Simulation summary

monoclinic Co1 Ni1 Pt2 Si4 (#6), under biaxial strain of +1.5% in the (001) plane, other dimensions fixed | PBE | mean nearest-neighbour distance 2.343 Å | minimum first-shell distance around Co 2.301 Å | distance from cobalt to the furthest atom in its first coordination sphere 2.863 Å
monoclinic Si1 Sn1 (#8), under biaxial strain of +2% in the (001) plane, other dimensions fixed | PBEsol | mean nearest-neighbour distance 2.542 Å | minimum first-shell distance around Sn 2.610 Å | distance from tin to the furthest atom in its first coordination sphere 2.847 Å
monoclinic Lu1 P1 Sb1 (#5), same cell size and shape as LuSbAs | PBEsol | mean nearest-neighbour distance 2.748 Å | average first-shell bond length around the P site 2.930 Å
monoclinic Sb4 Se3 Te3 (#6), uniaxially strained by -3% along [100], zero transverse strain | PBE+D3(BJ) | mean nearest-neighbour distance 2.782 Å | minimum first-shell distance around Sb 2.641 Å | distance from antimony to the furthest atom in its first coordination sphere 3.472 Å
I, sheet | LDA | mean nearest-neighbour distance 3.156 Å | separation of the outermost nuclei along the surface normal 4.224 Å | unit-cell edge length a 4.155 Å | b 4.752 Å | average distance from the I site to its 3 nearest neighbors 3.156 Å
monoclinic Nb1 O8 V3 (#10), +1.2% [100]/[010] shear strain | PBEsol | mean nearest-neighbour distance 1.907 Å | minimum first-shell distance around O 1.826 Å | distance from oxygen to the furthest atom in its first coordination sphere 2.090 Å
trigonal Al1 C1 Cr1 Ti1 (#156), uniaxially strained by +3% along [0001], zero transverse strain | PBEsol | mean nearest-neighbour distance 2.194 Å | minimum first-shell distance around Ti 2.076 Å | distance from titanium to the furthest atom in its first coordination sphere 2.080 Å
NbW2MoSe8 (Pmm2), -2.25% biaxial strain in the (010) plane, other dimensions held | PBE+D3(BJ) | mean nearest-neighbour distance 2.526 Å | minimum first-shell distance around Mo 2.521 Å | distance from molybdenum to the furthest atom in its first coordination sphere 2.524 Å
BaSrCd4Si4 (Cm), +3% biaxial strain in the (001) plane, other dimensions held | PBEsol | mean nearest-neighbour distance 2.780 Å | minimum first-shell distance around Si 2.504 Å | distance from silicon to the furthest atom in its first coordination sphere 2.840 Å
monoclinic As3 Ga1 In4 Sb2 (#8), under biaxial strain of +1.6% in the (010) plane, other dimensions fixed | PBEsol | mean nearest-neighbour distance 2.643 Å | minimum first-shell distance around Sb 2.689 Å | distance from antimony to the furthest atom in its first coordination sphere 2.848 Å
monoclinic Al1 B1 N2 (#6), under biaxial strain of +2.4% in the (001) plane, other dimensions fixed | rev-vdW-DF2 | mean nearest-neighbour distance 1.551 Å | minimum first-shell distance around B 1.381 Å | distance from boron to the furthest atom in its first coordination sphere 1.381 Å
Zr3O (R32), +0.75% shear strain between [0001] and [1-100] | PBE | mean nearest-neighbour distance 2.272 Å | minimum first-shell distance around O 2.268 Å | distance from oxygen to the furthest atom in its first coordination sphere 2.287 Å
tetragonal H2 K1 Na1 (#123), +1.5% [110]/[001] shear strain | LDA | mean nearest-neighbour distance 2.575 Å | minimum first-shell distance around Na 2.575 Å | distance from sodium to the furthest atom in its first coordination sphere 2.579 Å
monoclinic Pb7 S1 Se3 Te3 (#8), +1.5% [100]/[010] shear strain | r²SCAN (remark: doubtful: the cells may differ in a second way, such as a distortion that only some of them made, so their differences needn't come from the stated change) | mean nearest-neighbour distance 2.999 Å | minimum first-shell distance around Se 2.972 Å | distance from selenium to the furthest atom in its first coordination sphere 3.365 Å
trigonal Cu2 Ga1 O4 Sc1 (#149), under biaxial strain of +3% in the (0001) plane, other dimensions fixed | PBEsol | mean nearest-neighbour distance 1.907 Å | minimum first-shell distance around O 1.843 Å | distance from oxygen to the furthest atom in its first coordination sphere 2.159 Å
orthorhombic Hf2 O8 Ti1 W1 (#47), uniaxially strained by +2.4% along [100], zero transverse strain | PBEsol | mean nearest-neighbour distance 2.033 Å | minimum first-shell distance around O 2.004 Å | distance from oxygen to the furthest atom in its first coordination sphere 2.096 Å
monoclinic Co4 Ni1 Pt1 Ru2 (#10), under biaxial strain of +3% in the (010) plane, other dimensions fixed | PBE | mean nearest-neighbour distance 2.602 Å | minimum first-shell distance around Pt 2.608 Å | distance from platinum to the furthest atom in its first coordination sphere 2.756 Å
cubic Ag1 Cu2 In1 (#216), same cell size and shape as Li2AgIn | PBEsol | mean nearest-neighbour distance 2.807 Å | average distance from the Cu site to its 8 nearest neighbors 2.807 Å
GeC (Fm-3m), on the lattice of SiC | PBEsol | mean nearest-neighbour distance 2.018 Å | average distance from the Ge site to its 6 nearest neighbors 2.018 Å
trigonal Cd1 Hg2 S3 (#156), same cell size and shape as CdHg2Se3 | PBEsol | mean nearest-neighbour distance 2.649 Å | average distance from the S site to its 4 nearest neighbors 2.652 Å
tetragonal O3 Pb1 Zr1 (#99), under biaxial strain of +1.5% in the (100) plane, other dimensions fixed | PBE | mean nearest-neighbour distance 2.152 Å | minimum first-shell distance around Pb 2.568 Å | distance from lead to the furthest atom in its first coordination sphere 2.582 Å
SnGe (Fmmm), +1.5% shear strain between [010] and [100] | PBE | mean nearest-neighbour distance 2.729 Å | minimum first-shell distance around Ge 2.598 Å | distance from germanium to the furthest atom in its first coordination sphere 2.860 Å
rhombohedral Li6 Pb1 Sc1 (#166), same cell size and shape as NaLi6Sc | PBEsol | mean nearest-neighbour distance 2.925 Å | average distance from the Pb site to its 8 nearest neighbors 2.979 Å
rhombohedral Au4 Bi1 In1 (#146), same cell size and shape as Au4InSn | r²SCAN | mean nearest-neighbour distance 2.829 Å | average distance from the Bi site to its 16 nearest neighbors 3.296 Å
Hf2Ni2Al (P4/mbm), +1.6% biaxial strain in the (001) plane, other dimensions held | PBE | mean nearest-neighbour distance 2.629 Å | minimum first-shell distance around Hf 2.623 Å | distance from hafnium to the furthest atom in its first coordination sphere 2.691 Å
trigonal Mn1 Se2 Zn1 (#156), under biaxial strain of -2.4% in the (11-20) plane, other dimensions fixed | PBEsol | mean nearest-neighbour distance 2.420 Å | minimum first-shell distance around Se 2.403 Å | distance from selenium to the furthest atom in its first coordination sphere 2.464 Å
InScO3 (R32), on the lattice of InGaO3 | PBE | mean nearest-neighbour distance 2.061 Å | average distance from the Sc site to its 6 nearest neighbors 2.097 Å
tetragonal C3 Si2 (#119), +5.4% [110]/[001] shear strain | PBE | mean nearest-neighbour distance 1.788 Å | minimum first-shell distance around C 1.651 Å | distance from carbon to the furthest atom in its first coordination sphere 1.889 Å
monoclinic Ni1 Pd1 Pt2 Si4 (#6), +3% [001]/[100] shear strain | r²SCAN | mean nearest-neighbour distance 2.356 Å | minimum first-shell distance around Pd 2.322 Å | distance from palladium to the furthest atom in its first coordination sphere 2.866 Å
plattnerite (PbO2), uniaxially strained by -3% along [001], zero transverse strain | PBE | mean nearest-neighbour distance 2.172 Å | minimum first-shell distance around O 2.172 Å | distance from oxygen to the furthest atom in its first coordination sphere 2.206 Å
tetragonal C1 Si3 (#115), under biaxial strain of +3.6% in the (001) plane, other dimensions fixed | r²SCAN | mean nearest-neighbour distance 2.116 Å | minimum first-shell distance around Si 2.053 Å | distance from silicon to the furthest atom in its first coordination sphere 2.305 Å
CuC2N2Te2, sheet | LDA | mean nearest-neighbour distance 1.502 Å | separation of the outermost nuclei along the surface normal 4.519 Å | unit-cell edge length a 3.339 Å | b 11.25 Å